{"compound": "Pt5RhY2", "space_group": "Pbam, no. 55", "method": "r2SCAN", "distance between the nearest yttrium and rhodium atoms [Å]": 2.86, "closest Pt–Pt contact distance [Å]": 2.87, "distance between the nearest yttrium and platinum atoms [Å]": 2.87}